Computed values

Q: What does N12 give for monoclinic HfCs4O4 (space group C2/m)?
A: The conduction-band effective mass is 0.81 m₀.

Q: What does HSE give for monoclinic CuBS2 (space group P2_1) (remark: doubtful)?
A: The conduction-band effective mass is 0.96 m₀.

Q: What does HSE give for tetragonal KHCl2 (space group I4/mcm)?
A: The conduction-band effective mass is 0.41 m₀.

Q: What does HSE give for cubic Sc2CdO4 (space group Fd-3m) (under 4 GPa pressure)?
A: The conduction-band effective mass is 0.39 m₀.

Task: estimate the rVV10 result for orthorhombic C13H6F4O4Se (space group P2_12_12_1) (remark: doubtful).
Answer: conduction-band effective mass 5.27 m₀

Q: What does HSE give for thortveitite-type indium disilicate?
A: The conduction-band effective mass is 0.38 m₀.

Q: What does GGA-PBEsol give for Al4SnGeTe2 (space group I-4)?
A: The conduction-band effective mass is 0.15 m₀.

Q: What does LDA give for orthorhombic ordered Cs0.5Na0.5TaO3 (space group Amm2)?
A: The conduction-band effective mass is 0.46 m₀.

Task: estimate the GGA-PBEsol result for NaScO2 (space group R-3m) (on the lattice of NaYbO2).
Answer: conduction-band effective mass 1.44 m₀

Task: estimate the r2SCAN+D3(BJ) result for orthorhombic CH3GeNO (space group Pnma) (under 4 GPa pressure).
Answer: conduction-band effective mass 0.72 m₀

Task: estimate the r²SCAN result for monoclinic ordered Sn0.25Si0.75O2 (space group C2).
Answer: conduction-band effective mass 0.72 m₀

Task: estimate the GAM result for orthorhombic ordered In0.25Sc0.75N (space group Imm2).
Answer: conduction-band effective mass 0.70 m₀

Task: estimate the TASK result for rhombohedral V2NbTaPbO11 (space group R3m).
Answer: conduction-band effective mass 1.03 m₀

Q: What does r²SCAN give for InGa4AlSb6 (space group Pmm2)?
A: The conduction-band effective mass is 0.03 m₀.

Q: What does GGA-PBEsol give for monoclinic Cd2MgTe3 (space group C2) (strained +3% in shear between [100] and [010])?
A: The conduction-band effective mass is 0.07 m₀.

Q: What does r²SCAN give for rhombohedral tin(IV) sulfide (space group R-3m) (under 1 GPa pressure)?
A: The conduction-band effective mass is 0.45 m₀.

Task: estimate the rev-vdW-DF2 result for trigonal La2SiBr2 (space group P-3m1) (remark: doubtful: the gap is so narrow that the bands may be inverted).
Answer: conduction-band effective mass 0.27 m₀

Q: What does TM give for triclinic C14H16N2Se6 (space group P-1) (under 4 GPa pressure)?
A: The conduction-band effective mass is 1.53 m₀.

Task: estimate the rVV10 result for cubic C4H6AuF6N2P (space group Pa-3).
Answer: conduction-band effective mass 1.77 m₀

Task: estimate the HSE result for monoclinic C4MnNS5 (space group C2/c).
Answer: conduction-band effective mass 2.00 m₀

Q: What does TASK give for trigonal PtAgTlF6 (space group P312)?
A: The conduction-band effective mass is 2.41 m₀.

Task: estimate the HSE result for trigonal Cd6TeS5 (space group P31m).
Answer: conduction-band effective mass 0.16 m₀

Task: estimate the PBEsol+D3(BJ) result for trigonal ordered Cd0.125Zn0.875S0.875Se0.125 (space group P3m1).
Answer: conduction-band effective mass 0.16 m₀

Task: estimate the LDA result for C7H5BrO2 (space group P21).
Answer: conduction-band effective mass 4.12 m₀